{"formula": "YCrGeO5", "sg": "Pbam", "xc": "Boltzmann equation in r2SCAN+U", "share of the lattice thermal conductivity that is tunnelling between modes at 600 K by the Boltzmann equation in r2SCAN+U [%]": 21.00, "mean width of the phonons, as a share of their frequency, at 600 K by the Boltzmann equation in r2SCAN+U [%]": 3.60}